Sc2Ti2BiSb (space group I4mm) was studied in MS-B86bl, where its density of states within about 0.4 eV of the Fermi level equals 1.066 states/eV per atom.
Ag<sub>3</sub>Ba<sub>4</sub>LiPd<sub>4</sub>Zn<sub>4</sub> (space group R3m, No. 160) was studied in DFT-LDA, where its density of states within about 0.4 eV of the Fermi level equals 0.438 states/eV per atom.